DFT (PBEsol) gives Sb2AlNP2 (P3m1) a lowest optical-branch frequency at the BZ center (negative for an imaginary mode) of 31.73 cm⁻¹. LAK predicts that strontium scandium zirconium oxide (SrSc2ZrO6) (R32) has a calculated VBM–CBM gap of 3.77 eV. DFT (PBEsol) predicts that FeCo2Mn intermetallic (C2/m) has a mean bond length between the Mn site and its 14 nearest neighbours of 2.582 Å. DFT (PBE) gives MnFe2Pd3 intermetallic (P4/mmm) a formation enthalpy of -0.08 eV atom⁻¹. DFT (PBE) predicts that barium palladium oxide (Ba2PdO3) (Immm) (remark: doubtful) has a mean density of states in a window of roughly ±0.2 eV centred on E_F of 0.151 states/eV per atom. optB88-vdW gives lead germanide (PbGe4) (I-4m2) (biaxial ε_∥ = +2.4%, (001) plane) (remark: doubtful) a mean density of states in a window of roughly ±0.2 eV centred on E_F of 0.167 states/eV per atom. SevenNet-l3i5 (machine-learned potential) predicts that chromium cobalt boride (CrCoB2) (Pmn21) (remark: without LO-TO splitting) has a top zone-centre optical mode of 754 cm⁻¹. DFT (PBE) predicts that Pb5S2Se3 (R-3m) has a calculated direct gap E_g,dir of 0.456 eV. DFT (PBE) gives MnMgC2O6 (R-3) a volume per atom of 10.1 Å³/atom. DFT (PBEsol) predicts that LiSbTe2 (R-3m) has a volume per atom of 27.4 Å³/atom. HSE03 gives palladium chromium oxide (PdCrO2) (C2/m) (uniaxial strain ∥ [010]: +3%) a magnetization M of 0.00 μ_B/atom. DFT (PBEsol) predicts that Zn4SSeTe2 (P3m1) has a formation enthalpy of -0.52 eV atom⁻¹.